DFT results

Q: What does DFT (LDA) give for CdPb2I6 [P-31m, No. 162] (-1.5% (0001) biaxial strain)?
A: The volume is 37.2 Å³/atom.

Q: What does hybrid DFT (HSE06) give for Ga2Cu2SeTe3 [C2, No. 5]?
A: The volume is 26.2 Å³/atom.

Task: estimate the DFT (r2SCAN) result for AuCs4IBrCl [P2/m, No. 10] (remark: doubtful).
Answer: mean electron mass 0.68 m_e

Task: estimate the evGW0@r2SCAN result for chalcopyrite BeSiAs2 [I-42d, No. 122].
Answer: theoretical smallest direct gap 1.697 eV

Task: estimate the HISS result for Rh2Ta [Cmcm, No. 63] (-3.6% (010) biaxial strain).
Answer: volume 14.3 Å³/atom

Task: estimate the DFT-PBEsol result for SrCaRu4P4 [Cmmm].
Answer: volume 16.5 Å³/atom

Q: What does hybrid DFT (HSE06) give for GaZn2Ca3 [P4/mmm, No. 123] (-1% (100) biaxial strain) (remark: without LO-TO splitting)?
A: The top optical phonon is 187 cm-1.

Q: What does PET-OMat-S (machine-learned potential) give for Co4NbSc [F-43m, No. 216]?
A: The bulk modulus is 166 GPa.

Q: What does SevenNet-0+D3(BJ) (machine-learned potential) give for ThOHBr [R-3m, No. 166] (in the ThOHCl lattice)?
A: The lowest optical phonon at the zone centre (negative if imaginary) is 55.60 cm⁻¹.

Task: estimate the DFT (LDA) result for Zn3Mg2S4Te [R3m, No. 160] (+1.5% (0001) biaxial strain).
Answer: energy relative to the unstrained cell 3.621 meV/atom and mean in-plane stress, positive in tension 1.718 GPa

Q: What does DFT-PBEsol give for FeV2 [P-3m1, No. 164] (under an applied pressure of 2.5 GPa)?
A: The lowest optical phonon at the zone centre (negative if imaginary) is 244.3 cm⁻¹.

Q: What does DFT (r2SCAN) give for FeCrV2 [Fm-3m, No. 225] (remark: without LO-TO splitting)?
A: The top optical phonon is 311 cm-1.